When Pt<sub>2</sub>Pd<sub>8</sub>MgInGe<sub>2</sub> (I4/mmm) (+3.6% (001) biaxial strain, out-of-plane dimension fixed) is calculated with SevenNet-l3i5 (machine-learned potential), the E<sub>strain</sub> is 36.57 meV/atom and the half-trace of the in-plane stress tensor (compression negative) is 9.008 GPa. We ran DFT (PBEsol) on RhNi<sub>7</sub> (Fm-3m) (biaxially strained by -0.8% in the (001) plane) and found that its calculated density is 9.865 g/cm^3, its average distance from each atom to its closest neighbor is 2.468 angstrom, its min. Rh–1NN distance is 2.468 angstrom, its longest Rh bond length in the first coordination shell is 2.489 angstrom and its out-of-plane strain normal to (001) is 0.936 %.